[DFT-r2SCAN] orthorhombic Cr-Ni-Rh compound CrNi14Rh (Amm2, #38): formation energy = 0.04 eV/atom
[DFT-r2SCAN] tetragonal Ni-Rh-Pt compound NiRhPt (I4mm, #107): resistivity × MFP, worst axis = 10.3 ×10⁻¹⁶ Ω m², degree of spin polarization of the current = 16 %
[r2SCAN+rVV10] trigonal barium strontium sulfide BaSr2S3 (P-3m1, #164): Vzz(Ba) = -3.80 ×10²¹ V/m², Ba-site field-gradient asymmetry parameter = 0.00, absolute value of eQV_zz/h at the barium nucleus = 21.7 MHz, maximum barium nuclear quadrupole resonance (NQR) frequency = 10.9 MHz, Vzz(Sr) = 0.76 ×10²¹ V/m², Sr-site field-gradient asymmetry parameter = 0.00
[DFT-r2SCAN] orthorhombic magnesium scandium sulfide MgSc2S4 (Pnma, #62): Sc 3d orbital occupancy per atom = 1.5, S 3p orbital occupancy per atom = 5.0, occupied S 3p band center relative to the valence band maximum = -2.09 eV
[r2SCAN+rVV10 shifted to the HSE06 gap] monoclinic BiCdO2I (P21/m, #11): refractive index extrapolated to infinite wavelength = 2.29, electronic part of the relative permittivity (εel) = 5.25, RI at 589 nm = 2.40, optical birefringence (λ → ∞) = 0.120, birefringence (λ = 589 nm) = 0.139, Abbe's number = 15
[r2SCAN+rVV10] monoclinic cesium samarium bismuth telluride Cs3Sm2BiTe6 (C2/m, #12): formation energy = -1.36 eV/atom
[DFT-r2SCAN] monoclinic yttrium silver bismuth selenide Y2Ag3BiSe6 (C2/m, #12): mean net atomic charge of Ag from Bader analysis = 0.43 e, mean net atomic charge of Y from Bader analysis = 1.97 e, mean net atomic charge of Bi from Bader analysis = 1.14 e, mean net atomic charge of Se from Bader analysis = -1.06 e
[r2SCAN+rVV10] AlSiS (R-3m): electron DOS mass mde = 1.8 m_0, Nc at 300 K = 6e+19 cm⁻³, energy distance from the lowest conduction band to the next = 0.32 eV, hole eff. mass = 0.46 m_0, hole DOS effective mass = 1.8 m_0, effective valence band density of states (300 K) = 5.9e+19 cm⁻³
[r2SCAN+U] triclinic magnesium cobalt oxide Mg2Co3O8 (P-1, #2): average volume of magnesium atoms by Bader partitioning = 5.0 Å^3, average volume of cobalt atoms by Bader partitioning = 6.5 Å^3, average volume of oxygen atoms by Bader partitioning = 12.0 Å^3
[DFT-r2SCAN] La2Pd3AlGe4 (P-4m2): ħω_p = 4.37 eV, rms electron group velocity at EF = 6.42 ×10⁵ m/s, ρ·λ = 17.3 ×10⁻¹⁶ Ω m², minimum plasma energy ħω_p = 2.60 eV, maximum plasma frequency = 5.03 eV, product of resistivity and electron mean free path along the most favourable axis = 13.5 ×10⁻¹⁶ Ω m²
[DFT-r2SCAN] Y3Co2Pt (P4/mmm): Y 4d partial density of states at the Fermi level per eV per Y atom = 0.40, Pt 5d partial density of states at the Fermi level per eV per Pt atom = 0.11, Co 3d partial density of states at the Fermi level per eV per Co atom = 0.16
[DFT-r2SCAN] La2Pd4InGa (P-3m1): absolute value of eQV_zz/h at the indium nucleus = 339 MHz, maximum indium nuclear quadrupole resonance (NQR) frequency = 56.5 MHz, Vzz(Ga) = 10.2 ×10²¹ V/m², Ga-site field-gradient asymmetry parameter = 0.00, absolute value of eQV_zz/h at the gallium nucleus = 42.2 MHz, maximum gallium nuclear quadrupole resonance (NQR) frequency = 21.1 MHz
[r2SCAN+rVV10] C14H12MnNO3 (P-1): Pugh's ductility index (B/G) = 2.32, longitudinal wave speed cL = 3.42 km/s, transverse elastic wave velocity vt = 1.79 km/s, vm = 2.00 km/s, Debye temperature TD = 278 K, theoretical minimum κL = 0.85 W/(m·K)
[r2SCAN with spin–orbit coupling] tetragonal Hf-Ti-Mn-Fe compound HfTiMnFe (P4mm, #99): magnetocrystalline anisotropy energy per unit volume = 11.8 MJ/m³, magnetocrystalline anisotropy energy = 2.3 meV per magnetic atom, magnetocrystalline anisotropy field μ₀H_A = 58 T, hardness parameter κ = 7.47, theoretical (BH)_max = 53 kJ/m³, spin magnetization μ₀M = 0.52 T
[DFT-r2SCAN] tetragonal La2CuCdAs2O2 (P-4m2, #115): imaginary part of the dielectric constant due to interband transitions at 3 eV = 4.1, imaginary part of the dielectric constant due to interband transitions at 5 eV = 7.8
[DFT-r2SCAN] tetragonal samarium manganese silicide SmMnSi (P4/nmm, #129): Sm 5d partial density of states at the Fermi level per eV per Sm atom = 0.32, Mn 3d partial density of states at the Fermi level per eV per Mn atom = 0.32, Si 3p partial density of states at the Fermi level per eV per Si atom = 0.081
[r2SCAN+rVV10 shifted to the HSE06 gap] Na3PaSn2Se6 (C2/m): refractive index extrapolated to infinite wavelength = 2.78, electronic part of the relative permittivity (εel) = 7.70, RI at 589 nm = 3.23, optical birefringence (λ → ∞) = 0.392, birefringence (λ = 589 nm) = 0.713, energy at which direct absorption first reaches 1 per micrometre = 2.11 eV
[DFT-r2SCAN] SrZnP14 (Pnma): Zn 3d orbital occupancy per atom = 10, occupied Zn 3d band center relative to the valence band maximum = -6.78 eV, P 3p orbital occupancy per atom = 3.5, occupied P 3p band center relative to the valence band maximum = -3.91 eV
[DFT-r2SCAN] rhombohedral barium rhodium platinum boride Ba3Rh6PtB2 (R-3m, #166): imaginary part of the dielectric constant due to interband transitions at 3 eV = 11, imaginary part of the dielectric constant due to interband transitions at 5 eV = 8.0
[DFT-r2SCAN] orthorhombic barium silver germanide BaAgGe2 (Cmcm, #63): ħω_p = 4.07 eV, rms electron group velocity at EF = 6.46 ×10⁵ m/s, ρ·λ = 20.4 ×10⁻¹⁶ Ω m², minimum plasma energy ħω_p = 2.44 eV, maximum plasma frequency = 5.11 eV, product of resistivity and electron mean free path along the most favourable axis = 12.8 ×10⁻¹⁶ Ω m²
[DFT-r2SCAN] Cd2GeAs4 (Pnma): single-crystal elastic constant C11 = 71.0 GPa, single-crystal elastic constant C12 = 22.5 GPa, single-crystal elastic constant C13 = 38.0 GPa, single-crystal elastic constant C22 = 98.5 GPa, single-crystal elastic constant C23 = 37.9 GPa, single-crystal elastic constant C33 = 88.5 GPa
[DFT-r2SCAN] cubic Sc-Co-Sn compound ScCo4Sn (F-43m, #216): imaginary part of the dielectric constant due to interband transitions at 0.5 eV = 31, imaginary part of the dielectric constant due to interband transitions at 0.75 eV = 34, imaginary part of the dielectric constant due to interband transitions at 1 eV = 31, imaginary part of the dielectric constant due to interband transitions at 1.25 eV = 30, imaginary part of the dielectric constant due to interband transitions at 1.5 eV = 37, imaginary part of the dielectric constant due to interband transitions at 2 eV = 38
[DFT-r2SCAN] tetragonal La-Pd-Pt compound LaPd8Pt4 (I4/mmm, #139): La 5d partial density of states at the Fermi level per eV per La atom = 0.22, La 4f partial density of states at the Fermi level per eV per La atom = 0.020, Pd 4d partial density of states at the Fermi level per eV per Pd atom = 0.93, Pt 5d partial density of states at the Fermi level per eV per Pt atom = 1.15
[r2SCAN shifted to the HSE06 gap] monoclinic potassium beryllium americium fluoride KBeAmF6 (P21/m, #11): energy at which direct absorption first reaches 1 per micrometre = 7.13 eV, calculated optical absorption onset relative to Eg = 3.30 eV, energy at which direct absorption first reaches 10 per micrometre = 7.66 eV, direct optical absorption coefficient α at λ = 589 nm = 0.00 per μm, ideal solar cell efficiency η (thickness L = 0.5 μm, direct absorption) = 0.0 %